Calculated properties

## fluorinated monoclinic HfO₂(1̄11) with a surface F density of 18.3 × 10¹⁴ cm⁻², N atom (bonded to 2 C and Si) of intact adsorbed SiH3(NiPr2), coverage 0.76 per nm²
HSE06 ΔSCF on r2SCAN+rVV10 geometries results
remark: not checked against measurements; the surface is metastable, as it has a lower form; a bond of the surface opens
ΔEB(N 1s) relative to gaseous SiH₃(NiPr₂) (reference N bound to 2 C and Si): 0.23 eV